compound  space group  system  functional  remark  result
Y-Hf-Ru compound YHf<sub>4</sub>Ru<sub>5</sub>  P4/mmm  (110) face, 9.1 Å film  vdW-DF2  doubtful: it includes the strain energy of another functional's geometry  surface energy 1.8 J/m²
Ag<sub>2</sub>In<sub>2</sub>Se<sub>3</sub>Te  C2  Te-site As, 1 in 4  r²SCAN+rVV10  -  substitution energy 1.2 eV
Cd<sub>2</sub>Hg<sub>2</sub>STe<sub>3</sub>  P1  neutral Te vacancy defect (site 3 of 3), 32-atom cell, from the pure elements  HSE06  doubtful: it includes the strain energy of another functional's geometry  formation energy 1.6 eV
Co-Cu compound Co<sub>7</sub>Cu  Imm2  -  LDA  -  density of states within about 0.2 eV of the Fermi level 1.011 states/eV per atom; spin polarisation near the Fermi level -65.28 %; largest spin moment on one atom 1.575 μB